First-principles data

Crystal & Symmetry & System & Method & Incompressibility [GPa] \\
\hline
Be₄FeGe & F4̄3m & - & MACE-MPA-0 (machine-learned potential) & 197 \\
ordered SrPb₂I₅.₅Br₀.₅ & Pm & - & r²SCAN+rVV10 & 13 \\
CoPd4Zn & P4/mmm & - & DFT-PBEsol & 193 \\
Tl₂PdS₂ & Cmc2₁ & - & PET-OMat-S (machine-learned potential) & 28 \\
HfPdNiGa & F-43m & - & DFT-PBEsol & 176 \\
orthorhombic indium monosulfide & - & - & DFT (r2SCAN) & 29 \\
NiAu₂ & C2/m & - & EAM (force field) & 153 \\
Pt₅AlGe & P4/mmm & keeping the Pt₅InGe lattice & hybrid DFT (HSE06) & 170 \\